Simulation summary

Within HSE06+D3, Ge₂H₆O₂S (Cmcm) is found to have a calculated band gap of 4.22 eV. LaCuO3 (Ama2) was studied in TM (remark: doubtful: the cell isn't fully relaxed), where its calculated band gap equals 1.05 eV. AlLaP₂O₆ (R3̄m) (external pressure of 10 GPa) was studied in hybrid DFT (HSE06), where its calculated band gap equals 4.33 eV. Ta₂NaRbO₆ (Amm2) (keeping the KNaTa₂O₆ lattice) was studied in DFT (PBEsol), where its calculated band gap equals 2.13 eV. Mg₂Cd₅Te₇ (R3m) was studied in DFT (LDA), where its calculated band gap equals 0.87 eV. NiBaO₃ (P6₃mc) ((101̄0) biaxial strain, ε = +1%) was studied in hybrid DFT (HSE06), where its calculated band gap equals 3.07 eV. NbYSe₄ (I4₁/a) (external pressure of 6 GPa) was studied in HSE12s, where its calculated band gap equals 0.97 eV. Ni₇Mo (P6̄m2) ((0001) biaxial strain, ε = -1%) was studied in HSE12s, where its calculated band gap equals 0.00 eV. WOCl₂ (C2/m) (external pressure of 6 GPa) was studied in OFR2, where its calculated band gap equals 0.00 eV. Within TPSS, TiHfSiGe (P2₁/m) ((001) biaxial strain, ε = +1.6%) is found to have a calculated band gap of 0.00 eV. MgHgZn2Te4 (Amm2) was studied in MN12-SX, where its calculated band gap equals 1.34 eV. Co₂Ta (Fd3̄m) ((001) biaxial strain, ε = +1.5%) was studied in HISS, where its calculated band gap equals 0.00 eV.